Computed values

r2SCAN run on Ga₈ZnPt₆ in R-3 finished: bulk modulus B = 157 GPa
r2SCAN run on BaPdSi in P213 finished: bulk modulus B = 68 GPa
r2SCAN run on Mo₅Nb₄ in P-3m1 finished: bulk modulus B = 230 GPa
r2SCAN run on LaRu2P in Cmcm finished: bulk modulus B = 144 GPa
r2SCAN+rVV10 run on RuCoSr₂Si₂ in P-4m2 finished: bulk modulus B = 38 GPa
r2SCAN run on AlV₆Sb in Pm-3 finished: bulk modulus B = 175 GPa
r2SCAN run on GaZn₂Sr₃ in P4/mmm finished: bulk modulus B = 30 GPa
r2SCAN run on FeNi4Zn5 in P4/mmm finished: bulk modulus B = 160 GPa
r2SCAN run on Ga₂Zn₃Ba₄ in C2/m finished: bulk modulus B = 25 GPa
r2SCAN+rVV10 run on C₈H₁₇B₁₀NO in P2₁ finished: bulk modulus B = 11 GPa
r2SCAN run on TaZr₃C₂N₂ in R-3m finished: bulk modulus B = 271 GPa
r2SCAN run on AlCuGeSe₄ in I-4 finished: bulk modulus B = 45 GPa